the gas-phase dissociative ionization e⁻ + SiHBr → SiBr⁺ + H + 2 e⁻ by r2SCAN-D4//ωB97X-D3(BJ) (remark: not checked against measurements) → thermochemical threshold at 0 K 10.36 eV
amorphous SiO2 with 4.1 OH per nm², reaction [CH3O3S]* + Ru(tmm)(CO)3 → [CH3O3S]Ru(tmm)(CO)2* + CO (Ru(tmm)(CO)3 = tricarbonyl(trimethylenemethane)ruthenium) at a full inhibitor layer of methanesulfonic acid (bound by MeSO3H + OH* → CH3SO3* + H2O; 3.4 per nm²), less one molecule per cell,, 1.45 nm² cell by r2SCAN+rVV10 (remark: an unconfirmed saddle; one patch of a glass that a learned potential made; the slab has a lower form) → net Bader charge of the reacting O atom at the TS -1.38 e, net Bader charge of the reacting Ru atom at the TS 0.87 e, net Bader charge of the reacting C atom at the TS 1.19 e
4H-carborundum, Al dopant on a C site, hexagonal C position in the 4H lattice, charge q = +1, 2 unpaired e⁻, free-carrier scattering omitted, defects at 1E20/cm3, directional avg. by HSE06 (partly with r2SCAN force constants) + T-matrix and Boltzmann transport (remark: the same calculation in r2SCAN missed its lab check on dopants that give free carriers; the defect's scattering is probably a little low; leaves out scattering by the defect's spin or reorientation; from a small supercell, whose images affect the defect strongly) → lattice thermal conductivity κL at 300 K including only the force-constant perturbation of the defect 181 W/m-K
gaseous Sb(NMe2)2⁺, cation of: bis(dimethylamido)antimony by ωB97M-V//ωB97X-D3(BJ) → spin multiplicity of the lowest electronic state 1
diamond cubic elemental silicon, B–vacancy pair, charge 0, spin 1/2, about Cs symmetry, nucleus: Si with 4 Si at 2.36 Å, 5.9 Å from the atom with the most spin, mean of 2 alike by DD-PBE0 on HSE06 geometries (remark: the isotropic part lacks core polarization) → Fermi-contact hyperfine coupling a for silicon-29 -12.0 MHz, axial spin-dipolar term b of the ²⁹Si A-tensor (A∥ = a_iso + 2b) -2.08 MHz
amorphous InGaZnO₄ quenched at 3 K/ps, O atom (bonded to 2 In and 1 Zn; 2.87 Å from the defect) at an O vacancy holding two H (charge 0; as two H on metals; the missing O was bonded to 3 Ga; nearest metals Ga at 1.6 Å, Ga at 2.1 Å, Ga at 2.8 Å, Ga at 2.9 Å and Zn at 3.3 Å) by HSE06 on r2SCAN geometries (remark: such values missed their lab check; a learned potential made the glass; includes a lasting rearrangement of the glass) → ¹⁷O NMR quadrupolar coupling parameter C_Q 4.88 MHz
the gas-phase dissociation AsH2Ph → AsHPh + H by CCSD(T)//ωB97X-D3(BJ) (remark: not checked against measurements) → bond dissociation energy at 0 K 2.96 eV
reaction Ni(Me-amd)2(g) + 2 SiH3N(CH3)2(g) → NiSi2(s) + 2 HMe-amd(g) + 2 CH3NCH2(g) + 3 H2(g), HMe-amd: N,N'-dimethylacetamidine, Me-amd: N,N'-dimethylacetamidinate by CCSD(T) with measured sublimation enthalpies and rev-vdW-DF2's formation energy of the solid → ΔrH(298 K) 0.27 eV
Mn at the Σ9 (114)[1-10] symmetric tilt boundary in body-centred cubic Mo, substitutional (Mo replaced), solute loading 2.37 atoms per nm² by r²SCAN (remark: the functionals differ on the solute's moment) → Mn solute magnetic moment 2.38 μ_B
solid Ga(C4H10O)Cl3 (C4H10O has SMILES CCOCC), molecular crystal, space group P21/c, 4 formula units per primitive cell, hypothetical packing copied from the Al analogue by rev-vdW-DF2 (remark: this method missed its lab check on differences between like compounds) → change in zero-point vibrational energy (ZPVE) upon sublimation -1.6 kJ mol⁻¹
gaseous OF, name: oxygen monofluoride by ωB97M-V//ωB97X-D3(BJ) (remark: not checked against measurements) → VIE 13.01 eV, electron affinity at the fixed neutral geometry 1.76 eV, vertical photodetachment energy of the anion 2.55 eV
hexagonal tantalum disilicide, geometry optimized at the r²SCAN level by HSE → vF (Fermi-surface average) 6.18 ×10⁵ m/s